With r2SCAN meta-GGA, we obtain for orthorhombic B2C14CsLi (space group Pmma) a bulk modulus of 115 GPa.
Calculations on orthorhombic AgKTe4Y2 (space group Cmcm) with r²SCAN+rVV10 yield a bulk modulus of 38 GPa.
With r2SCAN meta-GGA, we obtain for tetragonal LuOs2Re3Ta4 (space group P4/mmm) a bulk modulus of 259 GPa.
With r²SCAN+rVV10, we obtain for rhombohedral CaFN3Th2 (space group R-3m) a bulk modulus of 135 GPa.
Calculations on TiV2W (space group Fm-3m) with r2SCAN meta-GGA yield a bulk modulus of 162 GPa.
With r2SCAN meta-GGA, we obtain for orthorhombic La2N3Ru (space group Immm) a bulk modulus of 159 GPa.
Calculations on orthorhombic O8Rh2TaV (space group Imm2) with r²SCAN+rVV10 yield a bulk modulus of 254 GPa.
With r²SCAN+rVV10, we obtain for rhombohedral Cd28Li3Se32V (space group R3) a bulk modulus of 46 GPa.
With r2SCAN meta-GGA, we obtain for Zn2NiO4 (space group C2/m) a bulk modulus of 182 GPa.
Calculations on triclinic Ge7O48PdV16 (space group P-1) with r²SCAN+U yield a bulk modulus of 188 GPa.
With r²SCAN+rVV10, we obtain for hexagonal As3GeNaSi2 (space group P63/m) a bulk modulus of 21 GPa.
With r2SCAN meta-GGA, we obtain for WBeSi10C12 (space group P-42m) a bulk modulus of 218 GPa.